| formula | symmetry | case | method | result |
|---|---|---|---|---|
| Co8Cu (001) | I4/mmm, no. 139 | 3.5 Å film | SevenNet-l3i5 (machine-learned potential) | surface energy 1.81 J/m² |
| C4TaZr4 (100) | I4/m, no. 87 | 14.5 Å film | vdW-DF3-opt2 | density of states within about 0.2 eV of the Fermi level 0.490 states/eV per atom |